When NpCe2K2S6 (C2/m) is calculated with r²SCAN+rVV10, the magnetic moment at the Ce site is 0.95 Bohr magnetons and the magnetic moment at the Np site is 3.00 Bohr magnetons.

We ran r2SCAN meta-GGA on PtFe3As8 (P2/m) and found that its d(log moment)/d(log volume) is 3.55 and its bulk modulus is 94.5 GPa.

We ran r2SCAN meta-GGA on InFeNb6 (Pm-3) and found that its E_form is 0.00 eV atom⁻¹.

We ran r²SCAN shifted to the HSE06 gap on RuCuBaF7 (Cc) and found that its calculated absorption onset energy minus bandgap is 0.01 eV, its direct absorption edge (α = 10 μm⁻¹) is 2.73 eV, its absorption coefficient at 589 nm from direct transitions is 0.00 per μm and its ideal solar cell efficiency η (thickness L = 0.5 μm, direct absorption) is 9.0 %.

When Zn4CuNi2 (I4/mmm) is calculated with r2SCAN meta-GGA, the main component Vzz of the EFG tensor at Ni is -1.65 ×10²¹ V/m², the EFG asymmetry (Ni) is 0.27, the unsigned quadrupole coupling constant (QCC) of Ni is 6.46 MHz, the highest-frequency Ni NQR line is 3.27 MHz, the main component Vzz of the EFG tensor at Cu is 4.05 ×10²¹ V/m² and the EFG asymmetry (Cu) is 0.00.

We ran r²SCAN+rVV10 on TiPd2Te6 (C2/m) and found that its Fermi-level DOS including spin-orbit effects is 0.58 per eV per atom.

We ran r²SCAN+rVV10 on LiInSe2 (Pna21) and found that its band-gap shift per unit pressure is 58.2 meV/GPa, its calculated volume deformation potential of the band gap aV is -2.05 eV, its calculated hydrostatic deformation potential of the lowest direct gap (dE/d ln V) is -2.05 eV and its bulk modulus is 35.2 GPa.

We ran r2SCAN meta-GGA on Mg2BN2Cl (Pbca) and found that its effective electron mass in the c direction is 0.39 m_0, its electron m* (∥ a) is 0.40 m_0 and its b-axis electron effective mass is 0.46 m_0.

We ran r²SCAN with spin–orbit coupling on BaGe6N8 (Imm2) and found that its r2SCAN+SOC band gap is 3.44 eV.

When NbP4O12 (C2/c) is calculated with r2SCAN meta-GGA, the Neel temperature is 1.5 K, the mean-field estimate of the ordering temperature is 2.7 K, the paramagnetic Curie–Weiss temperature is -1.2 K, the bandwidth of spin-wave excitations is 1.9 meV, the highest magnon speed is 0.92 km s⁻¹ and the slowest magnon speed is 0.25 km s⁻¹.

When Ga8Ag3Ba3 (Immm) is calculated with r2SCAN meta-GGA, the reflectivity (450 nm) is 61 %, the reflectivity (550 nm) is 57 %, the reflectivity (633 nm) is 55 % and the reflectivity (650 nm) is 55 %.

When Ti6Ni5Pd (C2/m) is calculated with r2SCAN meta-GGA, the magnetic moment is 0.00 μB/atom.